## triclinic BiSr$_{3}$O$_{5}$ (No. 1)
r2SCAN meta-GGA results
formation energy from the elements: -2.42 eV per atom

## monoclinic TiAlScO$_{5}$ (No. 8)
r2SCAN meta-GGA results
formation energy from the elements: -3.41 eV per atom

## triclinic GaC (No. 2)
r²SCAN+rVV10 results
formation energy from the elements: 0.03 eV per atom

## monoclinic Ge$_{2}$MoS$_{7}$ (No. 12)
r²SCAN+rVV10 results
formation energy from the elements: -0.34 eV per atom

## orthorhombic ScBiSe$_{3}$ (No. 70)
r²SCAN+rVV10 results
formation energy from the elements: -1.18 eV per atom

## monoclinic Al$_{2}$PdBaO$_{5}$ (No. 5)
r2SCAN meta-GGA results
formation energy from the elements: -2.63 eV per atom

## Nb3V2Te4 (Cm)
r2SCAN meta-GGA results
formation energy from the elements: -0.46 eV per atom

## tetragonal Ti$_{6}$C$_{2}$N (No. 136)
r2SCAN meta-GGA results
formation energy from the elements: -0.99 eV per atom

## monoclinic Mn$_{5}$Nb$_{2}$Ti$_{3}$ (No. 8)
r2SCAN meta-GGA results
formation energy from the elements: -0.08 eV per atom

## BiSnCl5 (P-1)
r²SCAN+rVV10 results
formation energy from the elements: -1.22 eV per atom

## KNa2Sc2TiSe6 (P-1)
r2SCAN meta-GGA results
formation energy from the elements: -1.70 eV per atom

## Ni2SiTe4 (I4/mmm)
r²SCAN+rVV10 results
formation energy from the elements: -0.03 eV per atom

## triclinic Ni$_{2}$CuBiO$_{6}$ (No. 1)
r²SCAN+U+rVV10 results
formation energy from the elements: -0.95 eV per atom

## monoclinic Mn$_{2}$SiO$_{5}$ (No. 15)
r2SCAN meta-GGA results
formation energy from the elements: -2.38 eV per atom

## orthorhombic Li$_{2}$B$_{3}$O$_{4}$N (No. 36)
r²SCANh results
formation energy from the elements: -2.27 eV per atom

## monoclinic VRhInO$_{6}$ (No. 6)
r2SCAN meta-GGA results
formation energy from the elements: -1.79 eV per atom

## MgTaSbO6 (P-421m)
r²SCAN+rVV10 results
formation energy from the elements: -2.59 eV per atom

## ZrTa2N2 (P63/mmc)
GGA-PBEsol results
formation energy from the elements: -1.33 eV per atom

## orthorhombic CuScO$_{5}$As (No. 62)
r²SCAN+U results
formation energy from the elements: -2.10 eV per atom

## monoclinic InYBa$_{3}$Sb$_{4}$ (No. 11)
r2SCAN meta-GGA results
formation energy from the elements: -1.12 eV per atom

## tetragonal RuNa$_{4}$O$_{4}$ (No. 87)
r2SCAN meta-GGA results
formation energy from the elements: -1.35 eV per atom

## Nb3V2Mn7 (P4/mmm)
r2SCAN meta-GGA results
formation energy from the elements: -0.06 eV per atom

## orthorhombic TiGeMoS$_{4}$ (No. 57)
r²SCAN+rVV10 results
formation energy from the elements: -0.93 eV per atom

## rhombohedral Ag$_{2}$TlIO$_{6}$ (No. 148)
r²SCAN+rVV10 results
formation energy from the elements: -0.41 eV per atom